Calculations on SiMe3(NMe2) adsorbed on bare TiN(100) (coverage 0.86 per nm², intact) with r2SCAN+rVV10 yield a closest bonding distance of adsorbate N to surface Ti of 2.53 Å, a largest Δd(Si-N) on adsorption of 0.057 Å and a largest Δd(C-N) on adsorption of 0.026 Å.

Calculations on N2H4 adsorbed on the hydroxylated anatase TiO2 (001) surface (4.7 terminal OH nm⁻²) (coverage 0.78 per nm², intact) with r2SCAN+rVV10 (remark: the real surface's reconstruction is left out) yield a closest bonding distance of adsorbate N to surface Ti of 2.39 Å, a largest Δr(N–N) upon adsorption of -0.007 Å and a largest Δd(N-H) on adsorption of 0.005 Å.

With rev-vdW-DF2, we obtain for NMe3 adsorbed on bare C54-TiSi2(001) (coverage 0.64 per nm², intact) (remark: the thin slab distorts; the surface is metastable, as it has a lower form) a closest bonding distance of adsorbate N to surface Ti of 2.41 Å.